Computed values

Within harmonic transition-state theory on r²SCAN+rVV10//rev-vdW-DF2, breakdown of CCHC(C)O already adsorbed on ruthenium (10-15) into CCHCO* and adsorbed C (remark: the same calculation in rev-vdW-DF2 missed its lab check on barriers) is found to have a log10(kf/s⁻¹) at 200 °C of -0.6, a log10(kf/s⁻¹) at 300 °C of 1.8, a log10(kf/s⁻¹) at 400 °C of 3.5 and a base-10 logarithm of the per-site reverse rate constant in s⁻¹ at 300 °C and unit coverages of 2.1. AsH3 adsorbed on bare Si0.5Ge0.5(100), with buckled dimers (p(2×2)) (1.22 nm² cell, gas at 10 Pa) was studied in transition-state theory on r²SCAN+rVV10 (remark: not checked against measurements; one random arrangement of the alloy), where its log10 of the equilibrium fractional coverage by the intact molecule at 250 °C, ignoring reactions equals -2.8. Within RPBE, Ga2InAu2 (P63/mmc) (remark: not checked against measurements) is found to have an e-ph coupling constant of 0.619, a transport electron-phonon coupling constant λtr along a of 0.573, a transport electron-phonon coupling constant λtr along c of 0.613 and a logarithmically averaged phonon energy ħω_log of 7.73 meV. Pt_2 cluster supported on a MoS2 monolayer (most stable structure located, not reacted with the substrate) was studied in rev-vdW-DF2 (remark: the same calculation in r2SCAN+rVV10 missed its lab check), where its per-atom dissociation energy of the supported cluster into isolated adatoms equals 0.15 eV, its energy cost of splitting off one atom as an isolated adatom equals 0.30 eV and its excess energy per atom relative to the bulk metal equals 2.67 eV. Within HSE06 on r²SCAN geometries, the coherent (111) twin boundary with cations at the boundary plane in lead selenide (Fm-3m) (repeat distance 28 Å) (remark: not checked against measurements; a shift away from the gap comes only from the repetition) is found to have a theoretical band-gap shrinkage of -0.035 eV, a ΔEv relative to the perfect crystal of -0.050 eV and a ΔEc relative to the perfect crystal (positive = higher in energy) of -0.015 eV. MoO2Cl2 adsorbed on a full inhibitor layer of dichlorodimethylsilane (bound by SiMe2Cl2 + H* → SiC2H6Cl* + HCl; 2.6 per nm²) on amorphous Si3N4 with 4.3 NH2 and 4.3 NH per 100 Å² of surface (1.16 nm² surface unit cell) was studied in optB88-vdW//r²SCAN+rVV10 (remark: not checked against measurements; one patch of a glass that a learned potential made; the slab has a lower form), where its non-dissociative adsorption energy (negative if bound) equals -0.77 eV. The recoil ejection of SiF from the surface of Si(100)-(2×1), with one H on each dimer atom, then modified (H replaced by F: 3.4 per nm²) (kick along the outward normal to the group SiF as a whole, which has 3 Si-Si bonds to the surface and whose Si lies 1.51 Å below the highest atom, 1.18 nm² cell at 0 K, one trajectory after a recoil of 8.689 eV) was studied in r²SCAN molecular dynamics, where its increase in potential energy at t = 8.8 fs equals 0.97 eV, its increase in potential energy at t = 19.3 fs equals 3.01 eV, its increase in potential energy at t = 29.8 fs equals 4.62 eV, its increase in potential energy at t = 44.8 fs equals 5.45 eV, its increase in potential energy at t = 61.3 fs equals 5.69 eV and its increase in potential energy at t = 79.3 fs equals 6.30 eV. A Ga atom (bonded to 4 O; 2.65 Å from the defect) at an O vacancy (charge +2; the missing O was bonded to 2 Ga and 1 Zn; nearest metals Zn at 1.9 Å, Ga at 2.1 Å, Ga at 2.7 Å, In at 3.6 Å and Ga at 3.8 Å) in InGaZnO4 in the amorphous state was studied in r²SCAN (remark: not checked against measurements; a learned potential made the glass; includes a lasting rearrangement of the glass; without the cell's charged background, about 0.2 eV higher per unit of positive charge; with the core hole its sign may differ), where its initial-state Ga 1s core-level binding energy shift relative to the Ga average in the defect-free film equals -0.39 eV and its initial-state ΔBE(Ga 1s) vs. the same atom without the defect equals -0.31 eV. The etch step *Hf + *NH2 + HCl(g) + H2O(g) → *Hf-Cl + H2O(g) + NH3(g) (HCl turning NH2 into NH3, with H2O as the proton's relay) on aminated monoclinic HfO2(001) with bridging NH2 at 3.8 per nm² and bridging OH at 3.8 per nm² (surface unit cell of 1.06 nm²) was studied in transition-state theory on rev-vdW-DF2//r²SCAN+rVV10 (remark: not checked against measurements; a barrierless path may exist; a lower path may exist; the barrier may be largely the molecule's release from another site; the products lie above the transition state; the surface is metastable, as it has a lower form), where its log10 of the surface reaction rate constant in s⁻¹ at 25 °C, from the adsorbed state equals 5.9, its log10 of the surface reaction rate constant in s⁻¹ at 250 °C, from the adsorbed state equals 8.7 and its log10 of the surface reaction rate constant in s⁻¹ at 600 °C, from the adsorbed state equals 10.1. gaseous Rh(hfac)(CO) (hfac: hexafluoroacetylacetonate) was studied in r²SCAN-D4//ωB97X-D3(BJ), where its E(triplet) − E(singlet) equals 31.2 kJ/mol. Within HSE06 ΔSCF on r²SCAN+rVV10 geometries, a surface O atom (bonded to 3 Ge; 2.4 Å below the surface's top heavy atom; one of 6 alike) of bare GeO2 rutile (110) surface (remark: its lab check passed, but had no case like this) is found to have an O 1s XPS binding energy on the vacuum scale with single-line experimental calibration of 537.33 eV and a ΔEB(O 1s) relative to the substrate line of -0.72 eV. Au substituting for N in dititanium nitride (P42/mnm) (chemical potentials bounded by the elemental phases or spontaneous vacancy formation, competing compounds not considered) was studied in r²SCAN (remark: not checked against measurements), where its E_sol(Au), Ti-rich, μ_Au = E_bulk(Au) equals 3.81 eV and its E_sol(Au), N-rich, μ_Au = E_bulk(Au) equals 8.21 eV.